Simulation summary

At the r2SCAN level, B substituting for Si at the Σ3 (112)[1-10] symmetric tilt grain boundary in diamond-cubic Si (substituting at Si site lying 3.4 Å from the boundary plane, total charge 0, one solute atom per 1.45 nm²) (remark: not checked against measurements; its zero is rough, as the thin grains aren't like the bulk; a carrier is delocalized, so it depends on the cell's size) shows a dopant or impurity segregation energy, bulk Si substitutional site as zero (negative if trapped) of 0.02 eV.